Calculated properties

When an In atom (bonded to 6 O; 3.67 Å from the defect) at an O vacancy (charge 0; the missing O was bonded to 1 In, 1 Ga and 2 Zn; nearest metals In at 1.7 Å, Zn at 1.9 Å, Zn at 2.1 Å, Ga at 2.6 Å and In at 3.3 Å) in amorphous InGaZnO4 is calculated with HSE06 on r²SCAN geometries (remark: such values missed their lab check, which had only other elements; a learned potential made the glass), the quadrupole coupling C_Q of ¹¹⁵In is 222 MHz.

When an In atom (bonded to 5 O; 2.68 Å from the defect) at an O vacancy (charge +2; the missing O was bonded to 3 In; nearest metals In at 2.3 Å, In at 2.4 Å, In at 2.7 Å, Ga at 3.0 Å and Zn at 3.1 Å) in amorphous In-Ga-Zn oxide (In:Ga:Zn = 4:2:3) is calculated with HSE06 on r²SCAN geometries (remark: such values missed their lab check, which had only other elements; a learned potential made the glass; includes a lasting rearrangement of the glass), the quadrupole coupling C_Q of ¹¹⁵In is 404 MHz.

When an In atom (bonded to 6 O; 3.58 Å from the defect) at an O vacancy (charge +2; the missing O was bonded to 4 In; nearest metals In at 2.2 Å, In at 2.5 Å, In at 2.9 Å, In at 3.0 Å and In at 3.6 Å) in amorphous In2O3 is calculated with LAK on r²SCAN geometries (remark: such values missed their lab check, which had only other elements; a learned potential made the glass), the quadrupole coupling C_Q of ¹¹⁵In is -155 MHz.

We ran r²SCAN with semicore states on an In atom (bonded to 6 O at 2.09 to 2.26 Å) in a-In–Ga–Zn–O with cation ratio In:Ga:Zn = 3:1:2 (quenched, defect-free, sample ID 2) (remark: such values missed their lab check, which had only other elements; a learned potential made the glass; the sign means little, as η is near 1) and found that its quadrupole coupling C_Q of ¹¹⁵In is 131 MHz.

We ran r²SCAN on an In atom (bonded to 6 O; 3.37 Å from the defect) at an O vacancy holding one H (charge +1; as H on metal; the missing O was bonded to 4 In; nearest metals In at 2.1 Å, In at 2.2 Å, In at 2.3 Å, In at 2.6 Å and In at 3.5 Å) in a-In–Ga–Zn–O with cation ratio In:Ga:Zn = 10:1:1 (remark: such values missed their lab check, which had only other elements; a learned potential made the glass) and found that its quadrupole coupling C_Q of ¹¹⁵In is 192 MHz and its field-gradient asymmetry η is 0.21.